compound, symmetry, system, functional, electronic density of states near the Fermi level (within about 0.2 eV) [states/eV per atom]
Sc4IrCuAl2, R-3m, +1% biaxial strain in the (0001) plane, DFT (PBEsol), 0.614